Simulation summary

Cl-terminated Si(001)-(2×1), reaction GeH4(g) + Cl* → GeH3* + HCl(g) (exchange with a surface group; the two bonds swap partners) at a surface Si atom, 2.36 nm² cell
functional: transition-state theory on HSE06-D3(BJ)//r2SCAN+rVV10
remark: not checked against measurements
log10 of the gas-surface reaction rate in s⁻¹ per free site at a reactant gas pressure of 1 Torr and 400 °C: -9.4
log10 of the gas-surface reaction rate in s⁻¹ per free site at a reactant gas pressure of 1 Torr and 600 °C: -6.4
log10 of the gas-surface reaction rate in s⁻¹ per free site at a reactant gas pressure of 1 Torr and 800 °C: -4.6
log10 of the gas-surface reaction rate in s⁻¹ per free site at a reactant gas pressure of 1 Torr and 1000 °C: -3.3

Cl-terminated Si(001)-(2×1), reaction GeH2(g) + Cl* → GeH2Cl* (insertion in a surface bond) at a surface Ge atom next to Si, 2.36 nm² cell
functional: transition-state theory on HSE06-D3(BJ)//r2SCAN+rVV10
remark: not checked against measurements; a barrierless path may exist
log10 of the gas-surface reaction rate in s⁻¹ per free site at a reactant gas pressure of 1 Torr and 600 °C: 4.1
log10 of the gas-surface reaction rate in s⁻¹ per free site at a reactant gas pressure of 1 Torr and 800 °C: 3.7
log10 of the gas-surface reaction rate in s⁻¹ per free site at a reactant gas pressure of 1 Torr and 1000 °C: 3.5
log10 k (s⁻¹) for barrier crossing from the adsorbed state, 400 °C: 11.6
log10 k (s⁻¹) for barrier crossing from the adsorbed state, 600 °C: 11.8
log10 k (s⁻¹) for barrier crossing from the adsorbed state, 800 °C: 11.9

hydroxylated α-cristobalite SiO$_{2}$(101) with 4.9 single silanols per nm², reaction O-InMe2* + O3 → O-InMe(CH2-OOOH)* (oxidant's insertion; following O-H* + InMe3 → O-InMe2* + CH4; the grafted In is bonded to one O and one OH of the surface), 1.63 nm² cell
functional: transition-state theory on RPBE//r2SCAN+rVV10
remark: not checked against measurements; one determinant describes ozone poorly
log10 of the gas-surface reaction rate in s⁻¹ per free site at a reactant gas pressure of 1 Torr and 100 °C: -8.5
log10 of the gas-surface reaction rate in s⁻¹ per free site at a reactant gas pressure of 1 Torr and 200 °C: -6.2
log10 of the gas-surface reaction rate in s⁻¹ per free site at a reactant gas pressure of 1 Torr and 300 °C: -4.7
log10 of the gas-surface reaction rate in s⁻¹ per free site at a reactant gas pressure of 1 Torr and 400 °C: -3.7

NH$_{2}$/NH-terminated β-Si$_{3}$N$_{4}$(0001) (6.0 NH$_{2}$/nm², 6.0 NH/nm²), etch step (*N)2SnF2 + HCl(g) → (*N)SnClF2 + *NH (HCl breaking the Sn-N back bond; once the site has reacted with 1 HF; Sn in place of the reacting Si atom; the site also has a dative bond to *NH2), 1.50 nm² cell
functional: transition-state theory on HSE06-D3(BJ)//r2SCAN+rVV10 with a ωB97M-V cluster correction
remark: r2SCAN+rVV10 missed its lab check on barriers; a higher saddle may lie on the way
log₁₀[r(1 Torr, 250 °C)/s⁻¹] for reaction from the gas phase (r per free site): -17.6
log₁₀[r(1 Torr, 600 °C)/s⁻¹] for reaction from the gas phase (r per free site): -9.8